Computed values

[HSE06] beta-Si3N4 [P63/m], interstitial Ir, in its lowest form at each charge (remark: not checked against measurements): change in formation energy at a hydrostatic volume change of -1.5% (charge -1, Fermi level at the valence band top) = 108 meV, change in formation energy at a hydrostatic volume change of +1.5% (charge -1, Fermi level at the valence band top) = -112 meV, change in formation energy at -2% biaxial strain in the (001) plane (charge -1, Fermi level at the valence band top) = 57 meV, change in formation energy at +2% biaxial strain in the (001) plane (charge -1, Fermi level at the valence band top) = -101 meV, change in formation energy at -1% strain under uniaxial stress along [100] in the most favourable orientation (charge -1, Fermi level at the valence band top) = -124 meV, change in formation energy at +1% strain under uniaxial stress along [100] in the most favourable orientation (charge -1, Fermi level at the valence band top) = -167 meV
[HSE06] CuAu-I ordered In₀.₅Ga₀.₅As, vacancy on the As sublattice adjacent to interstitial H, chemically ordered alloy, most stable configuration at every charge state (remark: not checked against measurements): change in formation energy at a hydrostatic volume change of -1.5% (charge +2, Fermi level at the valence band top) = 52 meV, change in formation energy at a hydrostatic volume change of +1.5% (charge +2, Fermi level at the valence band top) = -57 meV, change in formation energy at -2% biaxial strain in the (001) plane (charge +2, Fermi level at the valence band top) = 143 meV, change in formation energy at +2% biaxial strain in the (001) plane (charge +2, Fermi level at the valence band top) = -103 meV, change in formation energy at -1% strain under uniaxial stress along [100] of the tetragonal cell in the most favourable orientation (charge +2, Fermi level at the valence band top) = 49 meV, change in formation energy at +1% strain under uniaxial stress along [100] of the tetragonal cell in the most favourable orientation (charge +2, Fermi level at the valence band top) = -38 meV
[HSE06] rutile GeO₂ [P4₂/mnm], F replacing O adjacent to a vacancy on the O sublattice, lowest formation energy configuration for each q (remark: the pair may not be bound; not checked against measurements): change in formation energy at a hydrostatic volume change of -1.5% (charge +3, Fermi level at the valence band top) = 136 meV, change in formation energy at a hydrostatic volume change of +1.5% (charge +3, Fermi level at the valence band top) = -159 meV, change in formation energy at -2% biaxial strain in the (001) plane (charge +3, Fermi level at the valence band top) = 124 meV, change in formation energy at +2% biaxial strain in the (001) plane (charge +3, Fermi level at the valence band top) = -367 meV, change in formation energy at -1% strain under uniaxial stress along [100] in the most favourable orientation (charge +3, Fermi level at the valence band top) = 4 meV, change in formation energy at +1% strain under uniaxial stress along [100] in the most favourable orientation (charge +3, Fermi level at the valence band top) = -62 meV
[HSE06] corundum (Al₂O₃), oxygen divacancy, lowest formation energy configuration for each q (remark: not checked against measurements): change in formation energy at a hydrostatic volume change of -1.5% (charge 0) = -56 meV, change in formation energy at a hydrostatic volume change of +1.5% (charge 0) = 42 meV, change in formation energy at -2% biaxial strain in the (001) plane (charge 0) = -178 meV, change in formation energy at +2% biaxial strain in the (001) plane (charge 0) = 85 meV, change in formation energy at -1% strain under uniaxial stress along [100] in the most favourable orientation (charge 0) = -49 meV, change in formation energy at +1% strain under uniaxial stress along [100] in the most favourable orientation (charge 0) = -9 meV
[HSE06] alpha-quartz SiO₂ [P3₂21], C replacing O adjacent to interstitial H, lowest formation energy configuration for each q (remark: not checked against measurements): change in formation energy at a hydrostatic volume change of -1.5% (charge +1, Fermi level at the valence band top) = 13 meV, change in formation energy at a hydrostatic volume change of +1.5% (charge +1, Fermi level at the valence band top) = -9 meV, change in formation energy at -2% biaxial strain in the (001) plane (charge +1, Fermi level at the valence band top) = 17 meV, change in formation energy at -1% strain under uniaxial stress along [100] in the most favourable orientation (charge +1, Fermi level at the valence band top) = -13 meV, change in formation energy at +1% strain under uniaxial stress along [100] in the most favourable orientation (charge +1, Fermi level at the valence band top) = -12 meV
[HSE06] wurtzite AlN [P6₃mc], B replacing Al adjacent to C replacing N, lowest formation energy configuration for each q (remark: not checked against measurements): change in formation energy at a hydrostatic volume change of -1.5% (charge +2, Fermi level at the valence band top) = -16 meV, change in formation energy at a hydrostatic volume change of +1.5% (charge +2, Fermi level at the valence band top) = 7 meV, change in formation energy at -2% biaxial strain in the (001) plane (charge +2, Fermi level at the valence band top) = -575 meV, change in formation energy at +2% biaxial strain in the (001) plane (charge +2, Fermi level at the valence band top) = 488 meV, change in formation energy at -1% strain under uniaxial stress along [100] in the most favourable orientation (charge +2, Fermi level at the valence band top) = -171 meV, change in formation energy at +1% strain under uniaxial stress along [100] in the most favourable orientation (charge +2, Fermi level at the valence band top) = 64 meV
[HSE06] diamond-cubic Ge, substitutional P dopant, lowest formation energy configuration for each q: change in formation energy at a hydrostatic volume change of -1.5% (charge +1, Fermi level at the valence band top) = -26 meV, change in formation energy at a hydrostatic volume change of +1.5% (charge +1, Fermi level at the valence band top) = 25 meV, change in formation energy at -2% biaxial strain in the (001) plane (charge +1, Fermi level at the valence band top) = 52 meV, change in formation energy at +2% biaxial strain in the (001) plane (charge +1, Fermi level at the valence band top) = 217 meV, change in formation energy at -1% strain under uniaxial stress along [110] (charge +1, Fermi level at the valence band top) = 57 meV, change in formation energy at +1% strain under uniaxial stress along [110] (charge +1, Fermi level at the valence band top) = 54 meV
[HSE06] monoclinic ZrO₂, interstitial F, lowest formation energy configuration for each q (remark: not checked against measurements): change in formation energy at a hydrostatic volume change of -1.5% (charge -1, Fermi level at the valence band top) = 53 meV, change in formation energy at a hydrostatic volume change of +1.5% (charge -1, Fermi level at the valence band top) = -31 meV, change in formation energy at -2% biaxial strain in the (001) plane (charge -1, Fermi level at the valence band top) = 103 meV, change in formation energy at -1% strain under uniaxial stress along [100] (charge -1, Fermi level at the valence band top) = 2 meV, change in formation energy at +1% strain under uniaxial stress along [100] (charge -1, Fermi level at the valence band top) = -13 meV
[PBEsol] θ-CuAl₂ [I4/mcm], Hf replacing Al (remark: not checked against measurements): change in formation energy at a hydrostatic volume change of -1.5% = 50 meV, change in formation energy at a hydrostatic volume change of +1.5% = -45 meV, change in formation energy at -2% biaxial strain in the (001) plane = -2 meV, change in formation energy at +2% biaxial strain in the (001) plane = -17 meV, change in formation energy at -1% strain under uniaxial stress along [100] = -6 meV, change in formation energy at +1% strain under uniaxial stress along [100] = -1 meV
[HSE06] zinc-blende GaAs, B replacing As, lowest formation energy configuration for each q: change in formation energy at a hydrostatic volume change of -1.5% (charge -2, Fermi level at the valence band top) = -123 meV, change in formation energy at a hydrostatic volume change of +1.5% (charge -2, Fermi level at the valence band top) = 114 meV, change in formation energy at -2% biaxial strain in the (001) plane in the most favourable orientation (charge -2, Fermi level at the valence band top) = -356 meV, change in formation energy at +2% biaxial strain in the (001) plane in the most favourable orientation (charge -2, Fermi level at the valence band top) = -106 meV, change in formation energy at -1% strain under uniaxial stress along [110] in the most favourable orientation (charge -2, Fermi level at the valence band top) = -164 meV, change in formation energy at +1% strain under uniaxial stress along [110] in the most favourable orientation (charge -2, Fermi level at the valence band top) = -25 meV
[PBEsol] fcc Ag, substitutional Mo dopant (remark: this method missed its lab check): change in formation energy at a hydrostatic volume change of -1.5% = 3 meV, change in formation energy at a hydrostatic volume change of +1.5% = -2 meV, change in formation energy at -2% biaxial strain in the (111) plane = 20 meV, change in formation energy at +2% biaxial strain in the (111) plane = 23 meV, change in formation energy at -1% strain under uniaxial stress along [100] = 0 meV, change in formation energy at +1% strain under uniaxial stress along [100] = -1 meV
[HSE06] 4H-SiC [P6₃mc], Al replacing C, lowest formation energy configuration for each q (remark: the same atoms are lower as another defect; the spin is unsure; not checked against measurements): change in formation energy at a hydrostatic volume change of -1.5% (charge +1, Fermi level at the valence band top) = 368 meV, change in formation energy at a hydrostatic volume change of +1.5% (charge +1, Fermi level at the valence band top) = -361 meV, change in formation energy at -2% biaxial strain in the (001) plane (charge +1, Fermi level at the valence band top) = 722 meV, change in formation energy at +2% biaxial strain in the (001) plane (charge +1, Fermi level at the valence band top) = -601 meV, change in formation energy at -1% strain under uniaxial stress along [100] in the most favourable orientation (charge +1, Fermi level at the valence band top) = 194 meV, change in formation energy at +1% strain under uniaxial stress along [100] in the most favourable orientation (charge +1, Fermi level at the valence band top) = -103 meV
[HSE06] Si-I, substitutional Ge dopant adjacent to a substitutional N dopant, lowest formation energy configuration for each q: change in formation energy at a hydrostatic volume change of -1.5% (charge -1, Fermi level at the valence band top) = -191 meV, change in formation energy at a hydrostatic volume change of +1.5% (charge -1, Fermi level at the valence band top) = 178 meV, change in formation energy at -2% biaxial strain in the (001) plane in the most favourable orientation (charge -1, Fermi level at the valence band top) = -485 meV, change in formation energy at +2% biaxial strain in the (001) plane in the most favourable orientation (charge -1, Fermi level at the valence band top) = 86 meV, change in formation energy at -1% strain under uniaxial stress along [110] in the most favourable orientation (charge -1, Fermi level at the valence band top) = -224 meV, change in formation energy at +1% strain under uniaxial stress along [110] in the most favourable orientation (charge -1, Fermi level at the valence band top) = -51 meV
[HSE06] InGaZnO₄ [P2/m], Pt replacing Ga, cation-ordered cell, minimum-energy defect configuration for every charge state (remark: the supercell may bias an open shell's anisotropy; not checked against measurements): change in formation energy at a hydrostatic volume change of -1.5% (charge 0) = 97 meV, change in formation energy at a hydrostatic volume change of +1.5% (charge 0) = -97 meV, change in formation energy at -2% biaxial strain in the (001) plane (charge 0) = 221 meV, change in formation energy at +2% biaxial strain in the (001) plane (charge 0) = -181 meV, change in formation energy at -1% strain under uniaxial stress along [100] (charge 0) = -32 meV, change in formation energy at +1% strain under uniaxial stress along [100] (charge 0) = 32 meV
[HSE06] bixbyite In₂O₃, Cu replacing In, lowest formation energy configuration for each q (remark: the spin is unsure; the supercell may bias an open shell's anisotropy; not checked against measurements): change in formation energy at a hydrostatic volume change of -1.5% (charge +1, Fermi level at the valence band top) = -108 meV, change in formation energy at a hydrostatic volume change of +1.5% (charge +1, Fermi level at the valence band top) = 98 meV, change in formation energy at -2% biaxial strain in the (001) plane in the most favourable orientation (charge +1, Fermi level at the valence band top) = -217 meV, change in formation energy at +2% biaxial strain in the (001) plane in the most favourable orientation (charge +1, Fermi level at the valence band top) = 95 meV, change in formation energy at -1% strain under uniaxial stress along [110] in the most favourable orientation (charge +1, Fermi level at the valence band top) = -33 meV, change in formation energy at +1% strain under uniaxial stress along [110] in the most favourable orientation (charge +1, Fermi level at the valence band top) = 10 meV
[HSE06] monoclinic HfO2 [P21/c], vacancy of O next to interstitial H, in its lowest form at each charge (remark: the supercell may bias an open shell's anisotropy; not checked against measurements): change in formation energy at a hydrostatic volume change of -1.5% (charge -2, Fermi level at the valence band top) = 69 meV, change in formation energy at a hydrostatic volume change of +1.5% (charge -2, Fermi level at the valence band top) = -30 meV, change in formation energy at -2% biaxial strain in the (001) plane (charge -2, Fermi level at the valence band top) = 330 meV, change in formation energy at +2% biaxial strain in the (001) plane (charge -2, Fermi level at the valence band top) = -283 meV, change in formation energy at -1% strain under uniaxial stress along [100] (charge -2, Fermi level at the valence band top) = 108 meV, change in formation energy at +1% strain under uniaxial stress along [100] (charge -2, Fermi level at the valence band top) = -103 meV
[PBEsol] L12 Al₃Sc, Fe replacing Al (remark: not checked against measurements): change in formation energy at a hydrostatic volume change of -1.5% = -43 meV, change in formation energy at a hydrostatic volume change of +1.5% = 42 meV, change in formation energy at -2% biaxial strain in the (001) plane in the most favourable orientation = -112 meV, change in formation energy at +2% biaxial strain in the (001) plane in the most favourable orientation = 73 meV, change in formation energy at -1% strain under uniaxial stress along [100] in the most favourable orientation = -22 meV, change in formation energy at +1% strain under uniaxial stress along [100] in the most favourable orientation = 14 meV
[HSE06] zinc-blende ZnS, interstitial H adjacent to interstitial H, lowest formation energy configuration for each q (remark: the pair may not be bound; not checked against measurements): change in formation energy at a hydrostatic volume change of -1.5% (charge +2, Fermi level at the valence band top) = 209 meV, change in formation energy at a hydrostatic volume change of +1.5% (charge +2, Fermi level at the valence band top) = -207 meV, change in formation energy at -2% biaxial strain in the (001) plane in the most favourable orientation (charge +2, Fermi level at the valence band top) = 301 meV, change in formation energy at +2% biaxial strain in the (001) plane in the most favourable orientation (charge +2, Fermi level at the valence band top) = -71 meV, change in formation energy at -1% strain under uniaxial stress along [110] in the most favourable orientation (charge +2, Fermi level at the valence band top) = 129 meV, change in formation energy at +1% strain under uniaxial stress along [110] in the most favourable orientation (charge +2, Fermi level at the valence band top) = -27 meV
[PBEsol] B2 RuAl [Pm-3m], Li on Ru's site (remark: not checked against measurements): change in formation energy at a hydrostatic volume change of -1.5% = 24 meV, change in formation energy at a hydrostatic volume change of +1.5% = -33 meV, change in formation energy at -2% biaxial strain in the (001) plane = 7 meV, change in formation energy at +2% biaxial strain in the (001) plane = -65 meV, change in formation energy at -1% strain under uniaxial stress along [100] = 4 meV, change in formation energy at +1% strain under uniaxial stress along [100] = -10 meV
[HSE06] hexagonal La₂O₃, lanthanum–oxygen divacancy, lowest formation energy configuration for each q (remark: the pair may not be bound; not checked against measurements): change in formation energy at a hydrostatic volume change of -1.5% (charge -3, Fermi level at the valence band top) = 182 meV, change in formation energy at a hydrostatic volume change of +1.5% (charge -3, Fermi level at the valence band top) = -213 meV, change in formation energy at -2% biaxial strain in the (001) plane (charge -3, Fermi level at the valence band top) = 182 meV, change in formation energy at +2% biaxial strain in the (001) plane (charge -3, Fermi level at the valence band top) = -684 meV, change in formation energy at -1% strain under uniaxial stress along [100] in the most favourable orientation (charge -3, Fermi level at the valence band top) = -100 meV, change in formation energy at +1% strain under uniaxial stress along [100] in the most favourable orientation (charge -3, Fermi level at the valence band top) = -122 meV
[HSE06] hexagonal GaN, interstitial O, lowest formation energy configuration for each q (remark: the same atoms are lower as another defect; not checked against measurements): change in formation energy at a hydrostatic volume change of -1.5% (charge +1, Fermi level at the valence band top) = 232 meV, change in formation energy at a hydrostatic volume change of +1.5% (charge +1, Fermi level at the valence band top) = -224 meV, change in formation energy at -2% biaxial strain in the (001) plane (charge +1, Fermi level at the valence band top) = 553 meV, change in formation energy at +2% biaxial strain in the (001) plane (charge +1, Fermi level at the valence band top) = -403 meV, change in formation energy at -1% strain under uniaxial stress along [100] in the most favourable orientation (charge +1, Fermi level at the valence band top) = 82 meV, change in formation energy at +1% strain under uniaxial stress along [100] in the most favourable orientation (charge +1, Fermi level at the valence band top) = -83 meV
[PBEsol] face-centered cubic Rh, substitutional Cd dopant (remark: this method missed its lab check): change in formation energy at a hydrostatic volume change of -1.5% = 126 meV, change in formation energy at a hydrostatic volume change of +1.5% = -125 meV, change in formation energy at -2% biaxial strain in the (111) plane = 237 meV, change in formation energy at +2% biaxial strain in the (111) plane = -255 meV, change in formation energy at -1% strain under uniaxial stress along [100] = 30 meV, change in formation energy at +1% strain under uniaxial stress along [100] = -34 meV
[HSE06] zinc-blende GaP [F-43m], Mn on Ga's site, in its lowest form at each charge (remark: not checked against measurements): change in formation energy at a hydrostatic volume change of -1.5% (charge -1, Fermi level at the valence band top) = 34 meV, change in formation energy at a hydrostatic volume change of +1.5% (charge -1, Fermi level at the valence band top) = -35 meV, change in formation energy at -2% biaxial strain in the (001) plane in the most favourable orientation (charge -1, Fermi level at the valence band top) = -40 meV, change in formation energy at +2% biaxial strain in the (001) plane in the most favourable orientation (charge -1, Fermi level at the valence band top) = -200 meV, change in formation energy at -1% strain under uniaxial stress along [110] in the most favourable orientation (charge -1, Fermi level at the valence band top) = -49 meV, change in formation energy at +1% strain under uniaxial stress along [110] in the most favourable orientation (charge -1, Fermi level at the valence band top) = -48 meV
[PBEsol] Cu [Fm-3m], Pd on Cu's site (remark: this method missed its lab check): change in formation energy at a hydrostatic volume change of -1.5% = 62 meV, change in formation energy at a hydrostatic volume change of +1.5% = -58 meV, change in formation energy at -2% biaxial strain in the (111) plane = 123 meV, change in formation energy at +2% biaxial strain in the (111) plane = -82 meV, change in formation energy at -1% strain under uniaxial stress along [100] = 8 meV, change in formation energy at +1% strain under uniaxial stress along [100] = -5 meV